{"compound": "AgVF6", "space_group": "C2/m", "system": "shells: Ag 4d", "method": "PBEsol-1/2 on Ag 4d", "excess of the least direct gap over the band gap in PBEsol-1/2 on Ag 4d [eV]": 0.07}